crystal, space group, functional, total magnetic moment per atom [μB per atom]
Ta2ZnC, No. 194, r2SCAN, 0.00